Computed values

MnZn5Te6 (P3m1)
functional: PBE
largest on-site spin moment: 4.270 Bohr magnetons